Q: What does MACE-MPA-0 (machine-learned potential) give for Sn3Ge2Si3 (P3m1) (remark: without LO-TO splitting)?
A: The highest zone-center phonon is 328 cm⁻¹.